Simulation summary

Compound; Theory; Remark; log10 of an upper bound on the high-pressure rate constant in s⁻¹ at 200 °C; log10 of an upper bound on the high-pressure rate constant in s⁻¹ at 300 °C; log10 of an upper bound on the high-pressure rate constant in s⁻¹ at 400 °C
gas-phase reaction AlCl2(OtBu) → AlCl2 + OtBu; a collision-limit estimate on r2SCAN-D4//PBE0-D3(BJ); not checked against measurements; -30.3; -21.5; -15.4
the gas-phase reaction ScCp2(vinyl) → ScCp2 + vinyl; a collision-limit estimate on CCSD(T)//PBE0-D3(BJ); not checked against measurements; -15.1; -9.1; -4.9